Computed values

r2SCAN predicts that Ge2Li4N6Yb3 (#12) has a R at λ = 450 nm of 17 %, a R at λ = 550 nm of 14 %, a R at λ = 633 nm of 16 % and a R at λ = 650 nm of 17 %.

r2SCAN gives AlAuMgSc (#216) a R at λ = 450 nm of 46 %, a R at λ = 550 nm of 39 %, a R at λ = 633 nm of 51 % and a R at λ = 650 nm of 52 %.

r2SCAN predicts that Mn2SiW (#123) has a R at λ = 450 nm of 62 %, a R at λ = 550 nm of 59 %, a R at λ = 633 nm of 58 % and a R at λ = 650 nm of 57 %.

r2SCAN gives Ag12InZn3 (#123) a R at λ = 450 nm of 78 %, a R at λ = 550 nm of 83 %, a R at λ = 633 nm of 84 % and a R at λ = 650 nm of 85 %.

r²SCAN+rVV10 gives La3PtSe2 (#71) a R at λ = 450 nm of 24 %, a R at λ = 550 nm of 22 %, a R at λ = 633 nm of 22 % and a R at λ = 650 nm of 24 %.

r2SCAN predicts that Al4Sc3Ti (#123) has a R at λ = 450 nm of 54 %, a R at λ = 550 nm of 58 %, a R at λ = 633 nm of 59 % and a R at λ = 650 nm of 59 %.

r2SCAN gives Ga2Rh3Ti (#65) a R at λ = 450 nm of 53 %, a R at λ = 550 nm of 50 %, a R at λ = 633 nm of 48 % and a R at λ = 650 nm of 48 %.

r2SCAN predicts that Ir4Pt5Rh4 (#87) has a R at λ = 450 nm of 76 %, a R at λ = 550 nm of 79 %, a R at λ = 633 nm of 80 % and a R at λ = 650 nm of 80 %.

r2SCAN gives Co3LaSi2 (#74) a R at λ = 450 nm of 43 %, a R at λ = 550 nm of 47 %, a R at λ = 633 nm of 52 % and a R at λ = 650 nm of 52 %.

r²SCAN+rVV10 predicts that PPtTe2Y4 (#10) has a R at λ = 450 nm of 34 %, a R at λ = 550 nm of 28 %, a R at λ = 633 nm of 22 % and a R at λ = 650 nm of 21 %.

r2SCAN gives NiAgAu (P4/nmm) a R at λ = 450 nm of 59 %, a R at λ = 550 nm of 65 %, a R at λ = 633 nm of 71 % and a R at λ = 650 nm of 72 %.

r2SCAN predicts that Mg2Al3Si2 (C2/m) has a R at λ = 450 nm of 71 %, a R at λ = 550 nm of 69 %, a R at λ = 633 nm of 72 % and a R at λ = 650 nm of 72 %.

r2SCAN gives Mo4Nb5Zn (#123) a R at λ = 450 nm of 56 %, a R at λ = 550 nm of 59 %, a R at λ = 633 nm of 63 % and a R at λ = 650 nm of 63 %.

r2SCAN predicts that La2PtRh3 (#166) has a R at λ = 450 nm of 52 %, a R at λ = 550 nm of 58 %, a R at λ = 633 nm of 65 % and a R at λ = 650 nm of 66 %.

r2SCAN predicts that ZrMn6Ge6 (P6/mmm) has a R at λ = 450 nm of 49 %, a R at λ = 550 nm of 48 %, a R at λ = 633 nm of 54 % and a R at λ = 650 nm of 55 %.

r2SCAN predicts that HfNbTi (#12) has a R at λ = 450 nm of 53 %, a R at λ = 550 nm of 53 %, a R at λ = 633 nm of 54 % and a R at λ = 650 nm of 54 %.

r2SCAN predicts that B3Pd7 (#186) has a R at λ = 450 nm of 46 %, a R at λ = 550 nm of 50 %, a R at λ = 633 nm of 54 % and a R at λ = 650 nm of 56 %.

r2SCAN gives Al2MgPd5 (#55) a R at λ = 450 nm of 56 %, a R at λ = 550 nm of 65 %, a R at λ = 633 nm of 67 % and a R at λ = 650 nm of 67 %.

r2SCAN predicts that AgPd2Sr2 (#15) has a R at λ = 450 nm of 43 %, a R at λ = 550 nm of 47 %, a R at λ = 633 nm of 50 % and a R at λ = 650 nm of 51 %.

r2SCAN gives Mg3Rh2Au (P4/mmm) a R at λ = 450 nm of 57 %, a R at λ = 550 nm of 63 %, a R at λ = 633 nm of 67 % and a R at λ = 650 nm of 67 %.

r²SCAN+rVV10 predicts that AuBiGe (#5) has a R at λ = 450 nm of 63 %, a R at λ = 550 nm of 64 %, a R at λ = 633 nm of 63 % and a R at λ = 650 nm of 64 %.

r2SCAN predicts that CaNi4Si2 (I4/mcm) has a R at λ = 450 nm of 37 %, a R at λ = 550 nm of 40 %, a R at λ = 633 nm of 57 % and a R at λ = 650 nm of 59 %.

r2SCAN gives GeSc6Se2Te3 (#12) a R at λ = 450 nm of 30 %, a R at λ = 550 nm of 31 %, a R at λ = 633 nm of 31 % and a R at λ = 650 nm of 30 %.

r2SCAN gives AgIn3Pt4Sr2 (#115) a R at λ = 450 nm of 52 %, a R at λ = 550 nm of 59 %, a R at λ = 633 nm of 59 % and a R at λ = 650 nm of 60 %.